First-principles data

Formula  Space group  Method  Remark  Magnetic moment per atom [μB per atom]
Sr3Cu4As4  Immm  r2SCAN meta-GGA  -  0.00
CuCrO2  P63/mmc  r2SCAN+U  -  0.00
ordered CdSnAs1.5P0.5  C2  r2SCANh  -  0.00
CaIr2GaSi  P4/nmm  r2SCAN meta-GGA  -  0.00
Fe3NiP2  Pmc21  r2SCAN meta-GGA  the magnetic order is undecided  0.68
Li2BaSnTe4  I-42m  r2SCAN+rVV10  -  0.00
Sr4Pd5Zn3  Pm  r2SCAN meta-GGA  -  0.00
Na3Ag3Ga8  Immm  r2SCAN meta-GGA  -  0.00
Cs2BiHgI6  P21/c  r2SCAN+rVV10  -  0.00
CrTiNbO6  P42nm  r2SCAN+U  -  0.00
W3As2O12  P21/c  HSE06 hybrid DFT  -  0.00
Rb2ThMo3O12  C2/c  r2SCANh  -  0.00
Na3HgF7  P1  r2SCAN meta-GGA  the magnetic order is undecided  0.00
Ca2HfO4  Pbca  PBE0  -  0.00
SrTa2Sb2O9  I4/mmm  HSE06 hybrid DFT  -  0.00
LiSrAg2  P63/mmc  r2SCAN meta-GGA  -  0.00